Calculated properties

| formula | symmetry | theory | bulk modulus [GPa] |
|---|---|---|---|
| rhombohedral In$_{5}$PAs$_{2}$Sb$_{2}$ | No. 160 | PET-MAD-S 1.6 (machine-learned potential) | 51 |
| cubic Hf$_{6}$NiPt | No. 200 | PBEsol | 142 |
| orthorhombic Ba4AsBr4Cl | Immm, #71 | PBEsol | 23 |
| orthorhombic Zr$_{3}$VN$_{4}$ | No. 25 | PBEsol | 271 |
| Pd2PtTe3Se3 | R3 | rev-vdW-DF2 | 62 |
| tetragonal CdSb$_{2}$ | No. 96 | PET-OMAD-S+D3(BJ) (machine-learned potential) | 41 |
| monoclinic Ca$_{4}$Pd$_{4}$MgZn | No. 12 | PET-OMat-S (machine-learned potential) | 55 |
| Hf3IrAl3Si2 | P-62m | PBEsol | 155 |
| tetragonal VHfCN | No. 119 | PBEsol | 274 |
| orthorhombic SrLi$_{2}$SiTe$_{4}$ | No. 23 | PBEsol | 29 |
| V4NbC4 | I4/m | GFN1-xTB (tight binding) | 188 |
| Mg5PdAl | P4/mmm | PET-MAD-S 1.6 (machine-learned potential) | 51 |